DFT results

* rock-salt VC (Fm-3m), (001) surface, 14.4 Å film: DFT-PBEsol surface energy 1.48 J/m2; vs measured: VC (Fm-3m): mean surface energy 1.35 J/m²
* B1 ScS (110), 3.6 Å film: r2SCAN+rVV10 (remark: doubtful: it includes the strain energy of another functional's geometry) surface energy 1.28 J/m2
* ZnSiO3 (C2/m), neutral O interstitial (O_{i}), 30-atom cell: vdW-DF2 net spin moment of the cell 2 μB, largest spin moment on one atom 1.248 μB
* Be4TeO7 (F-43m): HSE06@PBE theoretical gap between filled and empty levels 3.297 eV